DFT results

At the hybrid DFT (HSE06) level, europium incorporated on the strontium site in non-crystalline SrTiO3 (mean across sites) (remark: this method failed its lab check; a learned potential made the glass; the carrier often lies away from the defect) shows a (0/-1) defect level above the top of the valence band of 4.04 eV and a (0/-1) defect level below the bottom of the conduction band of 0.77 eV.
At the hybrid DFT (HSE06) level, a sodium interstitial in non-crystalline Hf2Si2N2O5 (mean across sites) (remark: this method failed its lab check in oxides; a learned potential made the glass; the carrier often lies away from the defect) shows a (+1/0) defect level above the top of the valence band of 3.58 eV and a (+1/0) defect level below the bottom of the conduction band of 0.80 eV.